DFT results

Formula & System & Functional & Remark & Core-level Ti 2p3/2 binding-energy shift (relative to the substrate's own line) [eV] & Initial-state part of the Ti 2p3/2 shift (relative to the substrate's own line) [eV] & Final-state (screening) part of the Ti 2p3/2 shift (relative to the substrate's own line) [eV] \\
\hline
bare TiN(111), ending in Ti & surface Ti atom (bonded to 3 N, and to O and Ru of the adsorbate; 0.2 Å above the adsorbate-free surface's top heavy atom) beside reacted RuO4 (split into Ru (on Ti) and 4 × O (on Ti)), surface coverage 1.08 nm⁻² & r2SCAN ΔSCF on r2SCAN+rVV10 geometries & its lab check passed, but had no case like this; other products may be lower & -0.07 & -0.25 & 0.18 \\